DFT results

Formula	Space group	Functional	Remark	Energy of mixing from WMoS2Se2 and NbMoS2Se2 in the P-6m2 structure [meV/atom]
NbW₂Mo₃S₆Se₆	P-62m	MACE-MPA-0 (machine-learned potential)	doubtful: it includes the strain energy of another functional's geometry	-3.725